Simulation summary

compound & symmetry & method & remark & E_f [eV per atom] \\
\hline
ScIn₃C₃ & P6₃/mmc & DFT-r2SCAN & - & 0.39 \\
NiRhAl₄ & Cmmm & PET-OMat-S (machine-learned potential) & - & -0.59 \\
V₆Al₂C & Immm & DFT-r2SCAN & doubtful: it includes the strain energy of another functional's geometry & -0.32 \\
TaTi3Al8 & Cm & rev-vdW-DF2 & doubtful: it includes the strain energy of another functional's geometry & -0.39 \\